{"compound": "BaSr2CaZr2Ti2O12", "space_group": "R3m", "method": "SevenNet-l3i5 (machine-learned potential)", "formation energy [eV per atom]": -3.14}
{"compound": "Rh3Lu3LiNa2Sb3", "space_group": "Imm2", "method": "DFT-r2SCAN", "formation energy [eV per atom]": -0.73}
{"compound": "Cs2SnBr2Cl2I2", "space_group": "Fmmm", "method": "DFT-HSE06", "formation energy [eV per atom]": -1.37}
{"compound": "TlCsCl2", "space_group": "R3m", "method": "DFT (LDA)", "remark": "doubtful: it includes the strain energy of another functional's geometry", "formation energy [eV per atom]": -1.55}